DFT results

TiVSe2Te2, sheet by LDA -> density of states within about 0.2 eV of the Fermi level 0.693 states/eV per atom, spin polarisation near the Fermi level 29.56 %, largest spin moment on one atom 0.800 μB
MoTiSi2 (space group Pmm2), biaxial ε∥ = -0.75%, (001) plane by LDA -> density of states within about 0.2 eV of the Fermi level 0.463 states/eV per atom, mean Fermi velocity 5.167 10⁵ m/s, energy relative to the unstrained cell 1.684 meV/atom, mean in-plane stress, positive in tension -2.318 GPa